Simulation summary

Task: estimate the r²SCAN result for Hf3InCN (P-3m1).
Answer: mean ε2 over 800–2500 nm (interband only, no Drude term) 33

Task: estimate the r²SCAN result for RhMnTi4 (P4/mmm).
Answer: mean ε2 over 800–2500 nm (interband only, no Drude term) 44

Task: estimate the r²SCAN result for DyIr2B2 (Fddd).
Answer: mean ε2 over 800–2500 nm (interband only, no Drude term) 18

Task: estimate the r²SCAN result for ordered NiIn0.5Ga0.5 (P4/mmm).
Answer: mean ε2 over 800–2500 nm (interband only, no Drude term) 6.1

Task: estimate the r²SCAN result for OsCoKP2 (I-4m2).
Answer: mean ε2 over 800–2500 nm (interband only, no Drude term) 6.7

Q: What does r²SCAN give for GaPtIrSc (Pmmm)?
A: The mean ε2 over 800–2500 nm (interband only, no Drude term) is 20.

Q: What does r²SCAN give for AlCuBaGe2 (I-4m2)?
A: The mean ε2 over 800–2500 nm (interband only, no Drude term) is 24.

Task: estimate the r²SCAN result for Zr4RhCu (P4/mmm).
Answer: mean ε2 over 800–2500 nm (interband only, no Drude term) 46

Q: What does r²SCAN give for Rh2Nb (Cmmm)?
A: The mean ε2 over 800–2500 nm (interband only, no Drude term) is 48.

Q: What does r²SCAN give for Cu5Rh (Cmmm)?
A: The mean ε2 over 800–2500 nm (interband only, no Drude term) is 40.

Q: What does r²SCAN give for TiVAl2 (P4/mmm)?
A: The mean ε2 over 800–2500 nm (interband only, no Drude term) is 31.

Q: What does r²SCAN give for Pt3IrSc2Si4 (P-4m2)?
A: The mean ε2 over 800–2500 nm (interband only, no Drude term) is 17.